Crystal & Space group & Case & Method & Remark & Result \\
\hline
CdI2-type HfTe$_2$ & - & gap: HSE06, wavelength: 248, period: 100, width: 30, height: 225 & r²SCAN+D4, with independent particles & - & thin-film refractive index (n) at λ = 248 nm 2.54; thin-film extinction coefficient (k) at λ = 248 nm 1.78 \\
CoGeS & P21/c & - & r2SCAN & - & formation energy per atom -0.4 eV atom⁻¹ \\
InO$_6$Sr$_2$Ta & I4/m & - & r2SCAN & - & crystallographic density D$_x$ 7.01 g/cm³; E$_{hull}$ (compound itself excluded from the hull) 7 meV per atom; cohesive energy per atom 6.07 eV atom⁻¹ \\
La$_2$Sb$_2$Y & Pnma & - & PBEsol & the magnetic order is undecided & largest local moment 0.11 μB; volume magnetization μ$_{0M}$ 0.05 T; abs((N_↑ − N_↓)/(N_↑ + N_↓)) at E$_F$ 16 %; energetic preference for ferromagnetism over the lowest-lying alternative ordering 2 meV per magnetic atom \\
MgCdGe2P4 & I-4 & (211) surface & r2SCAN & - & γ$_{surf}$ 0.9 J/m2 \\
Li4Sn3V5O16 & P1 & (111) surface & r2SCAN & - & γ$_{surf}$ 0.6 J/m2 \\
NiO$_4$Se & Cmcm & - & Boltzmann equation in r²SCAN+U & - & relative contribution of phonon coherences to the lattice thermal conductivity at room temperature (BTE, r2SCAN+U) 2.25 %; mean fractional phonon linewidth ⟨Γ/ω⟩ at room temperature from r²SCAN+U 1.6 % \\
C15b Cu$_5$Zr & - & wavelength: 633, thickness: 10 & PBEsol, from the optical spectrum & - & free-carrier plasma frequency ω$_p$ 3.92 eV \\
BrSbSr$_2$ & R$\bar{3}$m & - & HSE06 & - & calculated direct gap E$_g$^dir 1.61 eV \\
Er$_{2}$Si$_{4}$CN$_{6}$ & P2$_{1}$/c, No. 14 & - & a fit to the RPA's screening (on r²SCAN's bands) & - & screening parameter 1.40 Å⁻¹ \\
Ta3Ir4Al & P4/mmm & - & r2SCAN & - & G 127 GPa; E 332 GPa \\
CaCu$_2$O$_2$ & P4$_1$2$_1$2 & - & r2SCAN & - & magnetic moment per atom 0.0 μB per atom \\
CaMn$_2$O$_4$ marokite & - & - & r2SCAN & - & formation energy per atom -2.5 eV atom⁻¹ \\
CaIrO$_6$Sr$_3$ & R$\bar{3}$c & - & Meep, on r²SCAN with the gap of HSE06 & - & WGP ER (λ = 248 nm) 5.3 dB; wire-grid polarizer transmittance at 248 nm 79 % \\
HgNSr$_2$ & Cmcm & - & r2SCAN & - & volume per atom 25 Å^3/atom \\
guyanaite (CrHO$_2$) & Pmn2$_1$ & - & r²SCAN+U & without scattering by spins & BTE-calculated LTC along the a axis at room temperature using r2SCAN+U 63.63 W/(m K); lattice contribution to the thermal conductivity along b at room temperature (Peierls–Boltzmann equation, r2SCAN with a Hubbard U correction) 40.38 W/(m K); lattice thermal conductivity along the c axis at room temperature (BTE, r2SCAN+U) 49.10 W/(m K); phonon thermal conductivity κ$_{ph}$ in the direction where it is highest, from the Boltzmann equation with r2SCAN+U at room temperature 63.63 W/(m K); κ$_l$,avg (300 K, isotopically pure, BTE, r²SCAN+U) 51.88 W/(m K) \\
GeLaPt & I4$_1$md & - & Meep, on r²SCAN & - & WGP ER (λ = 365 nm) 25.3 dB; wire-grid polarizer transmittance at 365 nm 66 % \\
chalcopyrite As$_2$CdSi & - & - & AMSET without the carriers' screening of phonons (r²SCAN's bands fitted to HSE06's, with spin-orbit coupling) & - & S (AMSET, n$_e$ = 10¹⁹ cm⁻³, T = 600 K) -161 uV/K; Fröhlich scattering rate for electrons in the pristine material at 600 K 20.1 per ps; POP share of the total electron scattering rate at 600 K (pure crystal) 93 % \\
AgBiPd$_3$ & Cm & - & r²SCAN+rVV10 & - & volume per atom 17 Å^3/atom \\
Hf$_2$O$_6$Ti & P4$_2$/mnm & compare: mixture & RPBE & - & volume calculated with the RPBE functional 12.36 Å^3/atom; RPBE enthalpy of formation ΔH$_f$ at 0 K -3.103 eV atom⁻¹ \\
Pt$_7$Si$_2$Y & I4/mmm & (118) surface plane & r²SCAN+rVV10 & - & γ$_{surf}$ 2.1 J/m2 \\
Sb$_3$Sr & C2/m & - & r2SCAN & - & G 17 GPa; E 43 GPa \\
K$_2$P$_2$S$_6$ & Immm & (110) surface plane & r²SCAN+rVV10 & - & γ$_{surf}$ 0.2 J/m2 \\
AsBiGa$_2$ & P$\bar{4}$m2 & - & r²SCAN+rVV10 & - & spectral width of the hyperbolic region 0.00 eV; CIELAB chroma 0.0; lightness in CIE L*a*b* colour space 69; red–green coordinate a* 0.00; CIE 1976 colour parameter b* -0.4; planar-surface α$_s$ 58 % \\